{"compound": "FePd", "space_group": "P6_3/mmc, hexagonal", "method": "PBEsol", "average volume per atom [Å3/atom]": 13.3}